orthorhombic intermetallic LaYAg (Cmcm) was studied in r2SCAN, where its average Bader volume per La atom equals 27.6 Å3, its average Bader volume per Y atom equals 26.9 Å3 and its average Bader volume per Ag atom equals 34.0 Å3.

monoclinic In₂UBr₂Cl₄ (C2/m) was studied in r2SCAN+U, where its electric field gradient Vzz at In equals -1.56 ×10²¹ V/m², its indium electric field gradient (EFG) asymmetry parameter equals 0.72, its abs(CQ) for In equals 29.1 MHz, its highest-frequency In NQR line equals 4.64 MHz, its electric field gradient Vzz at Br equals 12.2 ×10²¹ V/m² and its bromine electric field gradient (EFG) asymmetry parameter equals 0.67.

orthorhombic NiSeO₄ (Cmcm) was studied in r2SCAN+U shifted to the HSE06 gap, where its zero-frequency electronic refractive index equals 1.87, its high-frequency dielectric constant equals 3.49, its RI at 589 nm equals 1.90, its long-wavelength birefringence equals 0.038, its birefringence Δn at 589 nm equals 0.037 and its Abbe's number equals 39.

tetragonal iron platinum arsenide (FePt₅As) (P4/mmm) was studied in r2SCAN, where its Fermi-level DOS projected onto Fe 3d orbitals (per eV per Fe atom) equals 0.39, its Fermi-level DOS projected onto Pt 5d orbitals (per eV per Pt atom) equals 0.18, its Fermi-level DOS projected onto As 4s orbitals (per eV per As atom) equals 0.040 and its Fermi-level DOS projected onto As 4p orbitals (per eV per As atom) equals 0.11.

Na3Pa2ZrTe6 (C2/m) was studied in r2SCAN+rVV10, where its Pa 6d orbital occupancy per atom equals 2.6, its Pa 5f orbital occupancy per atom equals 1.9, its normalized first moment of the occupied Pa 5f projected density of states about EF equals -0.82 eV, its Zr 4d orbital occupancy per atom equals 3.0, its normalized first moment of the occupied Zr 4d projected density of states about EF equals -2.31 eV and its Te 5s orbital occupancy per atom equals 1.7.

Within HSE06, tetragonal barium copper tin germanide (Ba₂Cu₄SnGe₃) (P4̄m2) is found to have a theoretical band gap of 0.00 eV.

Within r2SCAN+rVV10, monoclinic AuSbS₃ (P2₁/c) is found to have a modulus of elasticity in shear of 10.2 GPa, a Young's modulus of 25.7 GPa, a Poisson's ratio of 0.26, a ρ of 5.30 g cm⁻³, a hydrostatic bulk modulus of 16.5 GPa and a universal elastic anisotropy index of 2.3.

Within r2SCAN+rVV10 shifted to the HSE06 gap, triclinic C₁₂H₁₆Cl₃Cu₃N₄ (P1̄) is found to have a theoretical absorption onset energy minus bandgap of 0.01 eV, a photon energy hν at the 10 per micron onset of direct absorption of 2.88 eV, an α_dir(589 nm) of 0.00 per μm and an ideal PCE at 0.5 μm absorber thickness (direct transitions only) of 11.9 %.

tetragonal intermetallic Ti₂Rh₉Pd (P4/mmm) was studied in r2SCAN, where its CIELAB lightness equals 87, its CIE a* equals 0.00, its b* (CIELAB color) equals 2 and its chroma C* equals 2.

orthorhombic Ag₅VS₄Cl₂ (Amm2) was studied in r2SCAN, where its effective mass of electrons equals 0.56 m_0.

Within r2SCAN+U, trigonal potassium cerium chromium oxide (KCeCr₂O₈) (P3̄m1) is found to have an abs(CQ) for Cr of 3.31 MHz and a highest-frequency Cr NQR line of 1.65 MHz.

orthorhombic cesium gold iodide (Cs₄AuI₃) (Cmmm) was studied in r2SCAN+rVV10, where its average Bader volume per Cs atom equals 42.0 Å3, its average Bader volume per Au atom equals 54.9 Å3 and its average Bader volume per I atom equals 63.2 Å3.

Within r2SCAN, GaAl7N8 (Cm) is found to have a N 2p orbital occupancy per atom of 4.6 and a band center ε_2p − E_VBM of occupied N states of -2.36 eV.

CaLaNi8C2 (P6/mmm) was studied in r2SCAN, where its NN Ni–C separation equals 1.94 Å, its first-neighbor distance r(Ni–Ni) equals 2.52 Å, its NN Ca–Ni separation equals 2.83 Å and its NN La–Ni separation equals 2.91 Å.

tetragonal intermetallic Ba₂Zn₄Al₃Sn (P4̄m2) was studied in r2SCAN, where its N(EF) including spin-orbit coupling equals 0.40 per eV per atom.

Within r2SCAN+rVV10, Cs3LiMg2Cl8 (P-3m1) is found to have an energy above the ground-state hull of 54 meV/atom, a cohesive energy (E_coh) of 3.56 eV per atom and a ρ of 2.91 g cm⁻³.

Within r2SCAN, tetragonal lanthanum platinum silver antimonide (La₂Pt₄AgSb₃) (P4̄m2) is found to have a cell volume per atom of 22.4 Å³ per atom.

Within r2SCAN, Y2AgAu (P4/mmm) is found to have an imaginary part of the dielectric constant due to interband transitions at 3 eV of 5.5 and an imaginary part of the dielectric constant due to interband transitions at 5 eV of 5.9.

monoclinic C₃H₆CdO₆ (C2/c) was studied in r2SCAN+rVV10, where its Cd 4d orbital occupancy per atom equals 10, its band center ε_4d − E_VBM of occupied Cd states equals -5.73 eV, its H 1s orbital occupancy per atom equals 0.4, its band center ε_1s − E_VBM of occupied H states equals -5.86 eV, its C 2p orbital occupancy per atom equals 2.1 and its band center ε_2p − E_VBM of occupied C states equals -5.11 eV.

orthorhombic lanthanum nickel silicide (La₃Ni₂Si₃) (Cmcm) was studied in r2SCAN, where its unscreened Drude plasma frequency ħω_p equals 2.00 eV, its smallest principal Drude plasma energy ħω_p equals 1.61 eV, its lowest volume plasmon energy Ep equals 13.84 eV, its αs (opaque sample) equals 50 %, its fraction of daylight transmitted by a 10-nm-thick film equals 30 % and its hyperbolic bandwidth equals 0.00 eV.

Within r2SCAN, SrAc2H4S2 (I4/mmm) is found to have a mean net atomic charge of Sr from Bader analysis of 1.53 e, a mean net atomic charge of Ac from Bader analysis of 2.05 e, a mean net atomic charge of H from Bader analysis of -0.72 e and a mean net atomic charge of S from Bader analysis of -1.38 e.

Within r2SCAN+U shifted to the HSE06 gap, monoclinic cesium uranium chloride (CsUCl₅) (C2/c) is found to have a photon energy hν at the 1 per micron onset of direct absorption of 4.53 eV, a theoretical absorption onset energy minus bandgap of 1.18 eV, a photon energy hν at the 10 per micron onset of direct absorption of 4.95 eV, an α_dir(589 nm) of 0.00 per μm and an ideal PCE at 0.5 μm absorber thickness (direct transitions only) of 0.1 %.

RbWBr6 (C2/c) was studied in r2SCAN+U+rVV10, where its mean local plus induced spin moment per W atom equals 1 μB.

trigonal Cs₃Bi(AsO₄)₂ (P3̄m1) was studied in r2SCAN with spin–orbit coupling, where its spin splitting ΔEVB equals 0.00 meV, its linear-in-k valence-band spin-splitting parameter equals 0.00 eV Å, its spin-splitting energy ΔE (CB) equals 0.00 meV and its spin-splitting parameter α of the conduction band equals 0.00 eV Å.